[rev-vdW-DF2] CH2CCHCCH(ads) on Mo(321): d_min(C–Mo), adsorbate C to surface Mo = 2.16 angstrom, longest C–H bond in the adsorbed species = 1.11 angstrom, longest C-C bond length in the adsorbate = 1.46 angstrom